Simulation summary

PBE0-D3(BJ)//ωB97X-D3(BJ) predicts that the gas-phase ligand exchange CrO2Cl2 + SiH2I2 → CrO2ClI + SiH2ClI (remark: not checked against measurements) has an activation enthalpy at 298 K relative to the separated reactants on the singlet surface of 90.1 kJ/mol.